DFT results

LDA run on Sn2GeSi3C6 (P-62m, hexagonal) (remark: doubtful: the cell and its end members may not have kept one structure) finished: excess enthalpy over a mechanical mixture of P-6m2 GeSiC2 and P-6m2 SnSiC2 = -26.28 meV per atom